Crystal  System  Method  Remark  ΔΔE_TS (covered − clean, each vs. gas phase) [eV]
dissociation of adsorbed N2H4 to adsorbed NH2NH and H on Ru(10-15) with 1.8 preadsorbed acetylacetonate ligands per nm²  1.69 nm² cell, acac: acetylacetonate  RPBE//rev-vdW-DF2  the clean surface's cell may differ in width  0.20
the reaction CH3OH* → CH3* + OH* on Mo(110) precovered with 1.1 PhMe per nm²  1.75 nm² cell  optB88-vdW//rev-vdW-DF2  the same calculation in rev-vdW-DF2 missed its lab check on clean surfaces' barriers; the clean surface's cell may differ in width  -0.05
dissociation of WOCl4* into WOCl3* and Cl* on the Si-terminated (112) surface of tetragonal WSi2 precovered with 6.4 Cl atoms/nm²  1.24 nm² cell  RPBE//rev-vdW-DF2  the layer has a lower arrangement that the search missed; the surface itself rearranges; may include a further rebuilding of the surface; the clean surface was searched harder than the layer; only an estimate, as no saddle converged; it binds differently on the clean surface; the clean surface's value is doubtful  2.01
reaction Ni(CH2CHCH2)(Cp)* → Ni(cyclo[CCHCHCHCH])(CH2CHCH2)* + H* on Ni/Si-terminated NiSi(111) precovered with 1.9 (Cp) per nm²  1.54 nm² cell  RPBE//rev-vdW-DF2  the clean surface's cell may differ in width; it binds differently on the clean surface  0.46
surface reaction Si3H8(ads) → SiH3SiH2SiH2(ads) + H(ads) on Co/Si-terminated CoSi(100) initially covered with CO at 3.4 per nm²  1.17 nm² cell  rev-vdW-DF2  this method missed its lab check on clean surfaces' barriers; the clean surface's value is doubtful  1.00
surface reaction SiH3CH3* → SiH2CH3* + H* on nickel-terminated δ-Ni2Si(100) (axes b < a < c) precovered with 13.4 silicon atoms/nm²  1.05 nm² cell  optB88-vdW//rev-vdW-DF2  the same calculation in rev-vdW-DF2 missed its lab check on clean surfaces' barriers; the surface itself rearranges; it binds differently on the clean surface  1.73
reaction Ru(Me-amd)2(CO)2* → Ru(Me-amd)2(CO)* + CO* on Al-terminated RuAl(100) precovered with 1.9 CH3CH(CH2)CH3 per nm²  1.61 nm² cell, Me-amd: N,N'-dimethylacetamidinate  r2SCAN+rVV10//rev-vdW-DF2  the same calculation in rev-vdW-DF2 missed its lab check on clean surfaces' barriers; the saddle has no imaginary mode on a rigid slab; DFT didn't follow the whole path; it binds differently on the clean surface  -0.81
reaction SiH3N(CH3)2* → SiH2N(CH3)2* + H* on Si-terminated IrSi(011) (axes b < a < c) precovered with 3.8 N(CH3)2 per nm²  1.57 nm² cell  r2SCAN+rVV10//rev-vdW-DF2  the same calculation in rev-vdW-DF2 missed its lab check on clean surfaces' barriers; the layer rearranges into a higher form than its reference, and a lower one may exist; the clean surface's value is doubtful  1.26
the reaction TiBr4* → TiBr3* + Br* on Si-terminated C54-TiSi2(111) precovered with 5.9 I per nm²  1.36 nm² cell  r2SCAN+rVV10//rev-vdW-DF2  the same calculation in rev-vdW-DF2 missed its lab check on clean surfaces' barriers; the layer has a lower arrangement that the search missed; the layer rearranges into a higher form than its reference, and a lower one may exist; only an estimate, as no saddle converged; it binds differently on the clean surface  0.51
reaction Ir(EtCp)(chd)* → Ir(EtCp)* + chd* on Ir(111) precovered with 7.4 O per nm²  1.61 nm² cell, chd: 1,3-cyclohexadiene  optB88-vdW//rev-vdW-DF2  the same calculation in rev-vdW-DF2 missed its lab check on clean surfaces' barriers; the clean surface's value is doubtful; DFT didn't follow the whole path; it binds differently on the clean surface  0.41
reaction Rh(Me-amd)(CO)2* + O* → Rh(CH3NC(CH3)NCH2)(CO)2* + OH* on Rh(111) precovered with 10.2 O per nm²  1.57 nm² cell, Me-amd: N,N'-dimethylacetamidinate  optB88-vdW//rev-vdW-DF2  the same calculation in rev-vdW-DF2 missed its lab check on clean surfaces' barriers; the barrier may be too high, as the path starts above the reactants' lowest state; the clean surface's cell may differ in width; it binds differently on the clean surface  2.42
reaction AlH3(N(CH3)3)* → AlH3* + N(CH3)3* on Al/Ni-terminated NiAl(110) precovered with 2.1 PF3 per nm²  0.94 nm² cell  RPBE//rev-vdW-DF2  only an estimate, as no saddle converged; the clean surface's value is doubtful  0.09
H2* → 2 H* on silicon-terminated NiSi2(111) precovered with 13.0 nickel atoms per square nanometre  1.15 nm² cell  r2SCAN+rVV10//rev-vdW-DF2  the same calculation in rev-vdW-DF2 missed its lab check on clean surfaces' barriers; it binds differently on the clean surface  -0.98
the reaction SiH2Cl2* → SiHCl2* + H* on Si-terminated TaSi2(10-12) precovered with 7.9 CH3O per nm²  1.53 nm² cell  r2SCAN+rVV10//rev-vdW-DF2  the same calculation in rev-vdW-DF2 missed its lab check on clean surfaces' barriers; the layer has a lower arrangement that the search missed; the surface itself rearranges; counts from the reactant's rearranged layer; the top may be too high, as its layer is in a higher form than the reactant's; the search may have missed a lower arrangement of the layer; may include a further rebuilding of the surface; the barrier may be too low, as DFT didn't follow the whole path; it binds differently on the clean surface  1.20
SiH3CH3* → SiH2CH3* + H* on the Si-terminated tetragonal MoSi2(112) surface with 1.8 C6H6/nm² preadsorbed  1.65 nm² cell  RPBE//rev-vdW-DF2  the clean surface's cell may differ in width  0.24
NbI5* scission to NbI4* + I* on Si-terminated NbSi2 (10-12) precovered by 5.2 I nm⁻²  1.53 nm² cell  r2SCAN+rVV10//rev-vdW-DF2  the same calculation in rev-vdW-DF2 missed its lab check on clean surfaces' barriers; only an estimate, as no saddle converged; it binds differently on the clean surface  2.35
dissociation of adsorbed Co(CO)3(NO) into adsorbed Co(CO)2(NO) and CO on the Al/Co-terminated CoAl(110) surface bearing 3.3 C2H5 per nm²  0.91 nm² cell  r2SCAN+rVV10//rev-vdW-DF2  the same calculation in rev-vdW-DF2 missed its lab check on clean surfaces' barriers; the saddle has no imaginary mode on a rigid slab; the slab's lower magnetic state isn't used; the clean surface's value is doubtful; further bonds break past the saddle  -0.32
reaction AlCl3* → AlCl2* + Cl* on Al-terminated θ-CuAl2(001) precovered with 1.1 iPr-amd per nm²  1.83 nm² cell, iPr-amd: N,N'-diisopropylacetamidinate  rev-vdW-DF2  this method missed its lab check on clean surfaces' barriers; the clean surface's cell may differ in width  -0.20
AlH(CH3)2* dissociation to AlH(CH3)* and CH3* on the Al-terminated Al3Ta(110) surface at a precoverage of 7.2 Br nm⁻²  1.4 nm² cell  optB88-vdW//rev-vdW-DF2  the same calculation in rev-vdW-DF2 missed its lab check on clean surfaces' barriers; the layer has a lower arrangement that the search missed; the surface itself rearranges; counts from the reactant's rearranged layer; the top may be too high, as its layer is in a higher form than the reactant's; may include a further rebuilding of the surface; it binds differently on the clean surface  0.68
the reaction Co(tmeda)Cl2* → Co(CH3N(CH3)CH2CHN(CH3)CH3)Cl2* + H* on Si-terminated CoSi2(111) precovered with 8.1 H per nm²  1.49 nm² cell, tmeda: tetramethylethylenediamine  optB88-vdW//rev-vdW-DF2  the same calculation in rev-vdW-DF2 missed its lab check on clean surfaces' barriers; the layer has a lower arrangement that the search missed; the barrier may be too low, as DFT didn't follow the whole path; the clean surface was searched harder than the layer; the clean surface's value is doubtful  0.72
surface reaction CH2CHCH(ads) → CH2CCH(ads) + H(ads) on Al/Rh-terminated RhAl(110) initially covered with Al(CH3) at 5.9 per nm²  1.01 nm² cell  optB88-vdW//rev-vdW-DF2  the same calculation in rev-vdW-DF2 missed its lab check on clean surfaces' barriers; the barrier may be far too high, as the path may not begin at the reactant's lowest pose; the layer rearranges into a higher form than its reference, and a lower one may exist; only an estimate, as no saddle converged  1.87
reaction Sc(Me-amd)3* → Sc(CH3NC(CH3)NCH2)(Me-amd)2* + H* on Al/Sc-terminated Al3Sc(111) precovered with 6.9 H per nm²  2.03 nm² cell, Me-amd: N,N'-dimethylacetamidinate  RPBE//rev-vdW-DF2  the layer rearranges into a higher form than its reference, and a lower one may exist; the search may have missed a lower arrangement of the layer; it binds differently on the clean surface  0.96